Computed values

## zincblende GeSi in F-43m, iridium-for-germanium substitution, ordered cell, neutral defect with 1 unpaired spin, defect density 1e20 cm⁻³
PBEsol (partly with r2SCAN force constants) + T-matrix and Boltzmann transport results
remark: the same calculation in r2SCAN missed its lab check; leaves out scattering by the defect's spin or reorientation; from a small supercell, whose images affect the defect strongly; the real, disordered material conducts heat much less well
κL at 200 K: 41.7 W m⁻¹ K⁻¹
κL at 400 K: 25.7 W m⁻¹ K⁻¹
κL at 600 K: 19.5 W m⁻¹ K⁻¹

## amorphous oxide of Ga and Zn in the atomic ratio 1:2, O atom (bonded to 1 Ga and 3 Zn; 2.93 Å from the defect) at an O vacancy holding one H (charge +1; as H on metal; the missing O was bonded to 1 Ga and 3 Zn; nearest metals Zn at 1.8 Å, Zn at 1.9 Å, Zn at 2.8 Å, Ga at 3.0 Å and Zn at 3.2 Å)
r²SCAN results
remark: such values missed their lab check; a learned potential made the glass; includes a lasting rearrangement of the glass
¹⁷O quadrupole coupling C_Q (eQV_zz/h): 4.44 MHz
EFG tensor asymmetry: 0.31

## a-In–Ga–Zn–O with cation ratio In:Ga:Zn = 1:3:6, Zn atom (bonded to 4 O; 2.81 Å from the defect) at an O vacancy holding one H (charge +1; as H on metal; the missing O was bonded to 1 Ga and 3 Zn; nearest metals Ga at 1.8 Å, Zn at 2.0 Å, Zn at 2.3 Å, Zn at 2.8 Å and Ga at 3.4 Å)
r²SCAN results
remark: not checked against measurements; a learned potential made the glass; without the cell's charged background, about 0.2 eV higher per unit of positive charge; with the core hole its sign may differ
initial-state chemical shift of the Zn 1s binding energy from its mean in the defect-free film: 0.22 eV
initial-state ΔBE(Zn 1s) vs. the same atom without the defect: 0.19 eV

## an extra Ca atom in amorphous La2Si2O7, charge +2, mean over cells
r²SCAN results
remark: not checked against measurements; a learned potential made the glass
barrier for 10 Å migration out of its deepest site: 2.29 eV

## one Cd atom on free-standing pristine monolayer 1T-PtS2
HSE06+rVV10 on r2SCAN+rVV10 geometries results
remark: not checked against measurements; the highest hop lies on one face, not in the crossing
penetration barrier through the sheet from the landing site: 3.32 eV

## splitting of adsorbed HCN into adsorbed CH and one N adatom on the Si-terminated (112) face of tetragonal WSi2 precovered with nitrogen at an areal density of 12.1 atoms/nm², A = 1.24 nm²
RPBE//rev-vdW-DF2 results
remark: the layer has a lower arrangement that the search missed; the barrier may be too high, as the path starts above the reactants' lowest state; the saddle has no imaginary mode on a rigid slab; the surface itself rearranges; counts from the reactant's rearranged layer; the top may be too high, as its layer is in a higher form than the reactant's; may include a further rebuilding of the surface; a lower path, on which other bonds change too, may exist; the barrier may be too low, as DFT didn't follow the whole path; any barrier to entering the layer is left out
apparent activation barrier, referenced to the gas-phase reactant: 0.74 eV

## a-Al2SiO5, reaction Al-O + HCl → Al-Cl + H-O of one molecule with one Al-O bond, one typical site: 1.81 Å bond, attacked Al with 4 O neighbors, leaving O with 1 Si and 2 Al neighbors, angles to the bond 112° and 122°
transition-state theory on r2SCAN+rVV10 results
remark: not checked against measurements; a learned potential made the glass; other bonds change too; may be several orders of magnitude too high; the search is unsure in glasses with a metal; includes the molecule's move from another atom, where it may react more easily; no tunnelling or back reaction
log10 of the rate constant in s⁻¹ from the pre-reaction complex at 25 °C: -22.4

## a-In–Ga–Zn–O with cation ratio In:Ga:Zn = 2:1:3, Ga atom (neighbours O at 1.82, 1.85, 1.85 and 1.90 Å; nearest metal Zn at 2.89 Å; 4.85 Å from the defect) at an O vacancy with one H 3.0 Å away (charge 0; as H on metal; the missing O was bonded to 2 In and 2 Zn; the metals nearest to the vacant site are In at 1.8 Å, Zn at 2.1 Å, Zn at 2.1 Å, Zn at 2.5 Å and Zn at 3.4 Å)
r²SCAN results
remark: not checked against measurements; a learned potential made the glass; the structure isn't a minimum in HSE06; this method's Ga and In couplings were 30 to 70% too small in two measured radicals; the isotropic part lacks core polarization; this form is never the stable one in HSE06
isotropic component of the ⁶⁹Ga hyperfine coupling tensor: 51.0 MHz
principal value of A(⁶⁹Ga) with the smallest magnitude: 48.8 MHz
⁶⁹Ga hyperfine principal value (intermediate in magnitude): 49.2 MHz
gallium-69 principal hyperfine parameter A of largest magnitude: 54.8 MHz